crystal, symmetry, method, result
Li2Al2Si, I41/amd, r²SCAN, energy of formation -0.15 eV per atom
Zr2CN, "R-3m, No. 166", a calculation of the electrons' pair interaction (RPA screening on LDA's bands), screened Coulomb repulsion μ 0.17
PrIr2B2 (praseodymium iridium boride), "Fddd, No. 70", "PBEsol, fully quasi-harmonic", mean linear thermal expansion at 300 K in the full quasi-harmonic approximation by PBEsol 5.8 10⁻⁶/K
cubic perovskite PdSrH3, -, GGA-PBEsol, resistivity at 300 K of a square wire 8 nm wide 9.1 μΩ cm
CsAgCdSe2 (cesium silver cadmium selenide), "Cmme, No. 67", r²SCAN+rVV10, energy of formation -0.84 eV per atom
MgHg2ZnS4 (magnesium mercury zinc sulfide), "Pmn21, No. 31", "at 0 K, r²SCAN", largest clamped Pockels coefficient r 6.66 pm/V; clamped n³r over the permittivity along the field in the best direction 7.90 pm/V; largest clamped n³r 102.6 pm/V
Na8OF3, "R-3m, No. 166", GGA-PBE, volume 20.9 Å³ per atom
Nb2AuC (niobium gold carbide), "P63/mmc, No. 194", r²SCAN, density 10.94 g/cm³; energy above competing phases -2 meV/atom; cohesive energy 6.45 eV/atom; states at Fermi level 0.51 per eV per atom